DFT results

Ca₂Ga₃Si [Pmm2, orthorhombic]
functional: r2SCAN meta-GGA
formation energy per atom: -0.6 eV atom⁻¹